Calculated properties

Within PBEsol, GeBi2Se4 in No. 166 is found to have an E_f of -0.1 eV per atom.
Within LDA, MgCdCu3Ga in P63mc is found to have a density of electronic states g(E) within roughly 0.4 eV on either side of the Fermi level of 0.202 states/eV per atom.
Ta7VC4 in No. 6 was studied in HSEsol, where its atomic volume equals 13 Å^3/atom.
Within HSE06@PBE, MgIn2S4 in P63mc is found to have a calculated band-gap energy of 1.4 eV.
Within sX-LDA, GaAlPAs in Pmm2 (-1% biaxial strain in the (001) plane) is found to have a calculated direct band gap of 1.793 eV.
MgIn2Se2Te2 in No. 5 was studied in PET-MAD-S 1.6 (machine-learned potential) (remark: without LO-TO splitting), where its highest Γ-point phonon frequency equals 269 cm⁻¹.
CsCdGaP2 in No. 12 was studied in r2SCAN, where its E_f equals -0.4 eV per atom.
Within SCAN+rVV10, TaWCo2 in P21/m is found to have a density of electronic states g(E) within roughly 0.2 eV on either side of the Fermi level of 0.754 states/eV per atom.
Within PET-OMat-S (machine-learned potential), Co6BGa2 in No. 189 (remark: without LO-TO splitting) is found to have a highest Γ-point phonon frequency of 605 cm⁻¹.
Within LDA, Mg2Cd2S3Se in Cmm2 is found to have a directionally averaged hole effective mass (harmonic mean) of 0.429 m_0.
Hf3SnO8 in No. 65 was studied in r2SCAN (remark: doubtful), where its directionally averaged hole effective mass (harmonic mean) equals 0.857 m_0.
Within r2SCAN, Ru2AgCu5 in No. 156 (+3% axial strain in the [0001] direction) is found to have a R at 589 nm of 68.11 %, a refractive index at a wavelength of 589 nm of 2.496, an absorption index k at 589 nm of 4.369, a refractive index at a wavelength of 193 nm of 0.956 and an absorption index k at 193 nm of 1.843.